DFT results

PBEsol, at the ground state's structure gives LaSCl (space group No. 129) a predicted Ce³⁺ 5d level position below the host CBM of 0.43 eV.
r²SCAN+D4 predicts that LaSiC6 (space group No. 191) has a G of 76 GPa and a Young modulus of 191 GPa.
PBEsol predicts that Na3Li12ScV15O45(BO3) (space group P1) has an atomic volume of 12.0 Å3/atom.
r2SCAN predicts that LaZr3C2N2 (space group No. 166) has a compression modulus of 209 GPa.
r2SCAN gives the (100) surface plane of Cu6TaO8 (space group No. 97) an E_vac − E_F of 5.14 eV.
r2SCAN predicts that LuSc2WRu4 (space group No. 139) has a G of 96 GPa and a Young modulus of 246 GPa.
r2SCAN gives La47Ni15ZnC (space group Cm) (remark: the magnetic order is undecided) a magnetic moment of 0.07 μB/atom.
the study of doping limits (r²SCAN, against HSE06's band edges) gives orthorhombic ZnSnN2 (space group No. 33) an E_CBM − E_pin for n-type doping of -0.97 eV and a VBM-referenced Fermi energy at the hole-doping limit of 0.90 eV.
r2SCAN gives stibiocolumbite (NbSbO4) a G of 43 GPa and a Young modulus of 107 GPa.
r²SCAN+rVV10 predicts that PbSeO3 (space group No. 11) has a magnetic moment of 0.00 μB/atom.
r2SCAN predicts that the neutral O vacancy in Hg4Ir4O13 (space group No. 216) has a change in total cell magnetization due to one vacancy of 0.04 μ_B.
r²SCAN+U predicts that LiCuFe4O8 (space group No. 96) has a largest atomic magnetic moment of 3.92 μ_B, a magnetic polarization J of 0.16 T and an energetic preference for ferromagnetism over the lowest-lying alternative ordering of -268 meV per magnetic atom.
PBEsol predicts that the (211) surface plane of A15 Mo3Ir has an E_vac − E_F of 4.58 eV.
r2SCAN gives Sm18Si4As17 (space group P-3m1) (wavelength: 633, thickness: 10) a b* color value (+ yellow, − blue) of 0.0, a C* of 1, an α_sol (flat surface) of 62 %, a daylight transmittance at a film thickness of 10 nm of 40 %, a bandwidth of hyperbolic dispersion of 0.00 eV and a ΔR between polarizations at 633 nm of 1 points.
RPBE predicts that Pt3Ag2P (space group P4332) (remark: +0.19 eV on another face) has a ΔE_ads(OH) at the RPBE level of -0.17 eV.
r2SCAN predicts that BaSrZr2O6 (space group No. 31) has an atomic volume of 14.4 Å3/atom.